Formula & Space group & System & Method & Median free path (heat carriers) [nm] & Median speed (heat carriers) [km/s] & Median lifetime (heat carriers) [ps] \\
\hline
beta-Si$_3$N$_4$ & P6$_3$/m & at 300 K & DFT (r2SCAN) & 240 & 5.8 & 42 \\